{"compound": "Sc8Hf3TaN12", "space_group": "P63/mmc", "method": "DFT (r2SCAN)", "density [g/cm³]": 7.62, "energy above competing phases [meV/atom]": 21, "cohesive energy [eV/atom]": 6.96, "states at Fermi level [per eV per atom]": 0.14}
{"compound": "SrAgP", "space_group": "P63/mmc", "method": "r2SCAN+rVV10", "density [g/cm³]": 5.46, "energy above competing phases [meV/atom]": -53, "cohesive energy [eV/atom]": 3.78}